Crystal	Case	Method	Remark	ΔG$_{RC}$ relative to isolated reactants (T = 25 °C) [kJ/mol]	ΔG of TS1 for Si-O bond formation at 25 °C with respect to the separate reactants [kJ/mol]	Free-energy difference at 25 °C (first intermediate, an adduct, minus separated reactants) [kJ/mol]	Gibbs energy at 25 °C of the second transition state, where the silicon–hydrogen bond breaks, referenced to infinitely separated reactants [kJ/mol]	G(INT2) − G(separated reactants) at 25 °C (bond broken, new group on the center) [kJ/mol]	Free energy of the product complex with respect to the isolated reactants at 25 °C [kJ/mol]
reaction of the OH⁻ ion with SiH$_2$(GeH$_3$)-H (a cluster model of SiGe) in water that breaks the Si-H bond	3 added explicit waters, c(etchant) = 1 mol/L, along the associative path	DLPNO-CCSD(T)/CBS//B3LYP-D4 plus ωB97M-V/SMD solvation	this method missed its lab check	30.7	57.8	22.4	75.9	60.1	-65.5